First-principles data

At the r²SCAN and r²SCAN+rVV10 level, monoclinic SiAsS3 (space group C2/m, monoclinic) (remark: has imaginary modes) shows an ion-clamped dielectric constant of 7.22, a refraction index of 2.69, a refractive index anisotropy (Δn) of 0.886, a below-gap reflectance of 0.209, an electronic polarisability of 18.0 Å³ per formula unit and a max. polar LO freq. of 583 cm^-1.

At the HSE06 level, Mg4FeO5 (space group P-1) shows an ion-clamped dielectric constant of 3.29, a refraction index of 1.81, a refractive index anisotropy (Δn) of 0.014, a below-gap reflectance of 0.084 and an electronic polarisability of 9.81 Å³ per formula unit.

According to HSE06, double perovskite IrMgSm2O6 has an ion-clamped dielectric constant of 4.74, a refraction index of 2.18, a refractive index anisotropy (Δn) of 0.063, a below-gap reflectance of 0.137 and an electronic polarisability of 15.7 Å³ per formula unit.

At the HSE06 level, PbNiF6 (space group R-3) shows an ion-clamped dielectric constant of 2.60, a refraction index of 1.61, a refractive index anisotropy (Δn) of 0.026, a below-gap reflectance of 0.055 and an electronic polarisability of 8.91 Å³ per formula unit.

At the r2SCAN level, monoclinic SbO2F (space group Cc, monoclinic) shows an ion-clamped dielectric constant of 3.59, an ionic permittivity of 8.07, a refraction index of 1.90, a refractive index anisotropy (Δn) of 0.123, a below-gap reflectance of 0.096 and an electronic polarisability of 5.55 Å³ per formula unit.

At the r²SCAN and r²SCAN+rVV10 level, trigonal C7H3N2NaO6 (space group P3121, trigonal) shows an ion-clamped dielectric constant of 2.80, an ionic permittivity of 1.13, a refraction index of 1.67, a refractive index anisotropy (Δn) of 0.028, a below-gap reflectance of 0.063 and an electronic polarisability of 18.3 Å³ per formula unit.

At the HSE06 level, BiHfTaO6 (space group P-31c) shows an ion-clamped dielectric constant of 4.84, a refraction index of 2.20, a refractive index anisotropy (Δn) of 0.078, a below-gap reflectance of 0.141 and an electronic polarisability of 16.6 Å³ per formula unit.

At the r²SCAN and r²SCAN+rVV10 level, hexagonal MoW3Te8 (space group P-6m2, hexagonal) shows an ion-clamped dielectric constant of 14.7, an ionic permittivity of 0.79, a refraction index of 3.83, a refractive index anisotropy (Δn) of 1.345, a below-gap reflectance of 0.344 and an electronic polarisability of 60.4 Å³ per formula unit.

At the r²SCAN and r²SCAN+rVV10 level, orthorhombic CaSr3Te4 (space group Cmmm, orthorhombic) shows an ion-clamped dielectric constant of 5.51, an ionic permittivity of 5.10, a refraction index of 2.35, a refractive index anisotropy (Δn) of 0.001, a below-gap reflectance of 0.162 and an electronic polarisability of 41.0 Å³ per formula unit.

In the lab, Mg2Ge (Fm-3m) shows an electronic permittivity of 13.9 and a refractive index of 3.9 (at 550 nm, approximate value). At the HSE06 level, cubic Mg2Ge shows an ion-clamped dielectric constant of 13.4, a refraction index of 3.66, a refractive index anisotropy (Δn) of 0.000, a below-gap reflectance of 0.326 and an electronic polarisability of 12.4 Å³ per formula unit.

According to HSE06, tetragonal ZnCdSe2 (space group P-4m2, tetragonal) has an ion-clamped dielectric constant of 6.09, a refraction index of 2.47, a refractive index anisotropy (Δn) of 0.014, a below-gap reflectance of 0.179 and an electronic polarisability of 15.2 Å³ per formula unit.

At the r2SCAN level, orthorhombic MoNa3O4F (space group Pnma, orthorhombic) shows an ion-clamped dielectric constant of 2.42, an ionic permittivity of 3.27, a refraction index of 1.56, a refractive index anisotropy (Δn) of 0.011, a below-gap reflectance of 0.047 and an electronic polarisability of 10.2 Å³ per formula unit.

According to r²SCAN and HSE06, monoclinic RhCa2F8 (space group C2/m, monoclinic) has an ion-clamped dielectric constant of 2.45, an ionic permittivity of 3.96, a refraction index of 1.56, a refractive index anisotropy (Δn) of 0.074, a below-gap reflectance of 0.048 and an electronic polarisability of 11.5 Å³ per formula unit.

At the r2SCAN level, rhombohedral PtCdF6 (space group R-3, rhombohedral) shows an ion-clamped dielectric constant of 2.83, an ionic permittivity of 2.32, a refraction index of 1.68, a refractive index anisotropy (Δn) of 0.044, a below-gap reflectance of 0.065 and an electronic polarisability of 9.98 Å³ per formula unit.

At the r²SCAN and r²SCAN+rVV10 level, tetragonal AlCu2BiSe4 (space group I-42m, tetragonal) shows an ion-clamped dielectric constant of 9.73, an ionic permittivity of 3.94, a refraction index of 3.12, a refractive index anisotropy (Δn) of 0.288, a below-gap reflectance of 0.265 and an electronic polarisability of 34.3 Å³ per formula unit.

According to HSE06, NiSeO4 (space group Cmcm) has an ion-clamped dielectric constant of 3.37, a refraction index of 1.84, a refractive index anisotropy (Δn) of 0.044, a below-gap reflectance of 0.087 and an electronic polarisability of 7.40 Å³ per formula unit.

At the r2SCAN level, monoclinic Sn2BaF6 (space group C2/c, monoclinic) shows an ion-clamped dielectric constant of 2.86, an ionic permittivity of 11.8, a refraction index of 1.69, a refractive index anisotropy (Δn) of 0.069, a below-gap reflectance of 0.066 and an electronic polarisability of 15.1 Å³ per formula unit.

At the HSE06 level, tetragonal WCaSr2O6 (space group I4/m, tetragonal) shows an ion-clamped dielectric constant of 3.81, a refraction index of 1.95, a refractive index anisotropy (Δn) of 0.020, a below-gap reflectance of 0.104 and an electronic polarisability of 16.0 Å³ per formula unit.

At the HSE06 level, orthorhombic K2CuC2O6 (space group Fdd2, orthorhombic) shows an ion-clamped dielectric constant of 2.47, a refraction index of 1.57, a refractive index anisotropy (Δn) of 0.173, a below-gap reflectance of 0.049 and an electronic polarisability of 12.1 Å³ per formula unit.

According to HSE06, monoclinic Al2Te5 (space group C2/m, monoclinic) has an ion-clamped dielectric constant of 9.92, a refraction index of 3.15, a refractive index anisotropy (Δn) of 1.247, a below-gap reflectance of 0.268 and an electronic polarisability of 40.6 Å³ per formula unit.

At the HSE06 level, orthorhombic Ag3LiO2 (space group Ibam, orthorhombic) shows an ion-clamped dielectric constant of 6.00, a refraction index of 2.45, a refractive index anisotropy (Δn) of 0.083, a below-gap reflectance of 0.177 and an electronic polarisability of 12.5 Å³ per formula unit.

At the r²SCAN and HSE06 level, monoclinic BaCuSe2O6 (space group P21/c, monoclinic) shows an ion-clamped dielectric constant of 3.27, an ionic permittivity of 5.11, a refraction index of 1.81, a refractive index anisotropy (Δn) of 0.045, a below-gap reflectance of 0.083 and an electronic polarisability of 16.1 Å³ per formula unit.

At the HSE06 level, tetragonal FeK2P2O7 (space group P-421m, tetragonal) shows an ion-clamped dielectric constant of 2.36, a refraction index of 1.54, a refractive index anisotropy (Δn) of 0.050, a below-gap reflectance of 0.045 and an electronic polarisability of 13.5 Å³ per formula unit.

According to r²SCAN+U and HSE06, trigonal VCrInF6 (space group P312, trigonal) has an ion-clamped dielectric constant of 2.62, an ionic permittivity of 7.87, a refraction index of 1.62, a refractive index anisotropy (Δn) of 0.026, a below-gap reflectance of 0.056 and an electronic polarisability of 12.3 Å³ per formula unit.

At the PBEsol+U level, tetragonal MnSrSbF (space group P4/nmm, tetragonal) shows an ion-clamped dielectric constant of 7.77, an ionic permittivity of 7.69, a refraction index of 2.79, a refractive index anisotropy (Δn) of 0.618, a below-gap reflectance of 0.223 and an electronic polarisability of 14.6 Å³ per formula unit.

At the r²SCAN+U+rVV10 and HSE06 level, C5H11MnNO6 (space group Cc) shows an ion-clamped dielectric constant of 2.34, an ionic permittivity of 2.67, a refraction index of 1.53, a refractive index anisotropy (Δn) of 0.048, a below-gap reflectance of 0.044 and an electronic polarisability of 16.3 Å³ per formula unit.

According to HSE06, cubic AlGa3P4 (space group P-43m, cubic) has an ion-clamped dielectric constant of 8.47, a refraction index of 2.91, a refractive index anisotropy (Δn) of 0.000, a below-gap reflectance of 0.239 and an electronic polarisability of 27.7 Å³ per formula unit.

At the r2SCAN level, orthorhombic MoCsO2F3 (space group Imma, orthorhombic) (remark: has imaginary modes) shows an ion-clamped dielectric constant of 2.49, a refraction index of 1.58, a refractive index anisotropy (Δn) of 0.101, a below-gap reflectance of 0.050, an electronic polarisability of 10.2 Å³ per formula unit and a max. polar LO freq. of 1017 cm^-1.

According to r2SCAN, CsBO2 (space group R-3c) has an ion-clamped dielectric constant of 2.49, an ionic permittivity of 5.09, a refraction index of 1.58, a refractive index anisotropy (Δn) of 0.089, a below-gap reflectance of 0.050 and an electronic polarisability of 5.98 Å³ per formula unit.

According to r²SCAN+rVV10 and HSE06, monoclinic TlCuSO5H (space group P21/m, monoclinic) has an ion-clamped dielectric constant of 3.30, an ionic permittivity of 12.2, a refraction index of 1.82, a refractive index anisotropy (Δn) of 0.089, a below-gap reflectance of 0.084 and an electronic polarisability of 11.7 Å³ per formula unit.

At the HSE06 level, rhombohedral In3BiSr2O8 (space group R3m, rhombohedral) shows an ion-clamped dielectric constant of 3.89, a refraction index of 1.97, a refractive index anisotropy (Δn) of 0.055, a below-gap reflectance of 0.107 and an electronic polarisability of 26.2 Å³ per formula unit.

At the HSE06 level, double perovskite NbSmSr2O6 shows an ion-clamped dielectric constant of 4.05, a refraction index of 2.01, a refractive index anisotropy (Δn) of 0.012, a below-gap reflectance of 0.113 and an electronic polarisability of 17.5 Å³ per formula unit.